With hybrid DFT (HSE06), we obtain for orthorhombic NbI₂BrCl (Pmmm, orthorhombic) a computed energy band gap of 0.64 eV. Calculations on Ba3SeF4 (R-3m) with DD-r2SCANH with spin-orbit coupling yield a computed energy band gap of 5.36 eV. With DFT (r2SCAN), we obtain for orthorhombic UBC (uranium borocarbide) (Cmcm, orthorhombic) (no spin) a computed energy band gap of 0.00 eV. Calculations on RhP3H6 (R-3c) with DFT (r2SCAN) yield a computed energy band gap of 1.28 eV. With DFT (r2SCAN), we obtain for orthorhombic KWF₇ (Cmcm, orthorhombic) a computed energy band gap of 3.94 eV. Calculations on hexagonal ZrTiCr₂Ge₂ (P6̄2m, hexagonal) with DFT (r2SCAN) yield a computed energy band gap of 0.00 eV. With r2SCAN+rVV10, we obtain for orthorhombic KNi₂AlO₆ (Cmcm, orthorhombic) a computed energy band gap of 1.99 eV. With HSE06+D3, we obtain for hexagonal BaICl (barium chloroiodide) (P6₃/mmc, hexagonal) a computed energy band gap of 4.02 eV. Calculations on monoclinic PtBrCl (P2₁, monoclinic) with hybrid DFT (HSE06) yield a computed energy band gap of 2.04 eV. Calculations on α-sodium ferrite with DFT (r2SCAN) yield a computed energy band gap of 1.47 eV. Calculations on rhombohedral BaAg₂PbS₃ (R3m, rhombohedral) with hybrid DFT (HSE06) yield a computed energy band gap of 1.75 eV. Calculations on triclinic Lu₆B₁₄O₂₁Cl₁₈ (P1, triclinic) with r2SCAN+rVV10 yield a computed energy band gap of 4.59 eV. With DFT (r2SCAN), we obtain for tetragonal Mg₄Ni₃O₈ (I4/mmm, tetragonal) a computed energy band gap of 1.01 eV. With DFT (r2SCAN), we obtain for Rb3CuC4 (P63/mmc) a computed energy band gap of 2.78 eV. Calculations on thortveitite (Sc2Si2O7) (C2/m) with r2SCAN0 yield a computed energy band gap of 7.59 eV. Calculations on Ge2SbTe2 (R-3m) with r2SCAN+D4 yield a computed energy band gap of 0.00 eV. Calculations on rhombohedral MnCl₃ (manganese trichloride) (R3̄, rhombohedral) with hybrid DFT (HSE06) yield a computed energy band gap of 1.14 eV. With DFT (r2SCAN), we obtain for orthorhombic CaMn₂F₆ (Immm, orthorhombic) a computed energy band gap of 4.02 eV. With PBE0, we obtain for rhombohedral Li₂BeOF₂ (R3m, rhombohedral) a computed energy band gap of 10.40 eV. Calculations on rhombohedral Rb₃AgTe₂ (R3̄c, rhombohedral) with DFT (r2SCAN) yield a computed energy band gap of 2.32 eV. Calculations on monoclinic AgSeS₂ (C2, monoclinic) with DFT (PBE) yield a computed energy band gap of 0.81 eV. Calculations on monoclinic NaHS (sodium hydrogen sulfide) (P2₁/m, monoclinic) with hybrid DFT (HSE06) yield a computed energy band gap of 4.41 eV. With G0W0 with spin-orbit coupling, we obtain for cubic perovskite RbHgF3 (Pm-3m) a computed energy band gap of 3.34 eV. With r2SCAN+rVV10, we obtain for tetragonal NpCl₄ (neptunium tetrachloride) (I4₁/amd, tetragonal) a computed energy band gap of 1.11 eV. Calculations on tetragonal RbInTe₂ (I4/mcm, tetragonal) with hybrid DFT (HSE06) yield a computed energy band gap of 1.89 eV. Calculations on tetragonal ZnGaAlTe₄ (I4̄, tetragonal) with DD-r2SCANH with spin-orbit coupling yield a computed energy band gap of 1.67 eV. With hybrid DFT (HSE06), we obtain for monoclinic ThTeSe₂ (P2₁/m, monoclinic) a computed energy band gap of 1.38 eV. With hybrid DFT (HSE06), we obtain for monoclinic Rb₄Ra₂SnAs₄ (Cc, monoclinic) a computed energy band gap of 1.01 eV. Calculations on tetragonal VIrPt₂ (P4/mmm, tetragonal) (no spin) with DFT (r2SCAN) yield a computed energy band gap of 0.00 eV. With hybrid DFT (HSE06), we obtain for rhombohedral Na₄SrAs₂ (R3̄m, rhombohedral) a computed energy band gap of 1.13 eV. With hybrid DFT (HSE06), we obtain for KPt2InS6 (C2/m) a computed energy band gap of 2.66 eV. With DFT (r2SCAN), we obtain for trigonal TlNO₃ (thallous nitrate) (P3₁, trigonal) a computed energy band gap of 3.42 eV.